LaFeCoAs2 in I-4m2 was studied in DFT-r2SCAN, where its states at the Fermi level equals 0.48 per eV per atom.